Simulation summary

With LAK on r2SCAN geometries, we obtain for an O atom (bonded to 1 In, 1 Ga and 1 Zn; 3.68 Å from the defect) at interstitial H (charge -1; as H on metal; nearest metals In at 1.8 Å, Zn at 2.7 Å, Zn at 2.7 Å, Ga at 2.9 Å and Ga at 3.3 Å) in low-density a-InGaZnO4 (ρ = 5.24 g/cm³) (remark: such values missed their lab check; a learned potential made the glass; usually not the lowest form at this charge) a quadrupole coupling C_Q of ¹⁷O of 5.05 MHz.